At the PBE level, the neutral point defect O(i) in ordered Ba0.5Ca0.5NbO3 in Amm2 (30-atom simulation cell) shows an average DOS within approximately ±0.4 eV of the Fermi level of 0.216 states/eV per atom.
At the PBE level, the point defect Mn(Mo) in TaMo in Cmmm (doped with 6.25% manganese) shows an average DOS within approximately ±0.4 eV of the Fermi level of 0.724 states/eV per atom.
According to PBE, NbReSi in P31m has an average DOS within approximately ±0.4 eV of the Fermi level of 0.584 states/eV per atom.
At the LDA level, Ti2Ta2NbVC6 in Amm2 shows an average DOS within approximately ±0.4 eV of the Fermi level of 0.393 states/eV per atom.
At the PBEsol level, the neutral point defect Al(i) in NbAl12 in Im-3 (26-atom simulation cell) shows an average DOS within approximately ±0.4 eV of the Fermi level of 0.381 states/eV per atom.
At the PBEsol level, Cl substituting for C (next to 1 Nb, 4 Ta and 1 Ti) in Ta2Nb3TiC6 in Pm (8.33% Cl) shows an average DOS within approximately ±0.4 eV of the Fermi level of 0.325 states/eV per atom.
At the LAK level, AlPb3 in Pm-3m (remark: doubtful) shows an average DOS within approximately ±0.4 eV of the Fermi level of 0.565 states/eV per atom.
According to r2SCAN, a neutral Cu vacancy in NiCu2Zn in P4/mmm (32-atom cell) has an average DOS within approximately ±0.4 eV of the Fermi level of 0.300 states/eV per atom.